intermediate in the aqueous cleavage of the Si-O bond of Si(CH3)3-OSiH3 (a cluster model of a low-k organosilicate) by HF2⁻, 3 further explicit waters, etchant at 1 mol/L, associative path; at this point: adduct / ωB97M-V/SMD//B3LYP-D4 / Si-O WBO (bond to leaving group): 0.43 / IAO partial charge of the central Si: 1.54 e / charge of the departing O atom in the intrinsic atomic orbital basis: -0.97 e / WBI(Si–F, new bond): 0.32
first intermediate in the aqueous cleavage of the Si-O bond of Si(OH)3-OAl(OH)2(H2O) (a cluster model of a silicate of Al) by HF, 3 further explicit waters, etchant at 1 mol/L, associative path; at this point: adduct / ωB97M-V/SMD//B3LYP-D4 / Si-O WBO (bond to leaving group): 0.72 / IAO partial charge of the central Si: 1.90 e / charge of the departing O atom in the intrinsic atomic orbital basis: -1.07 e / WBI(Si–F, new bond): 0.41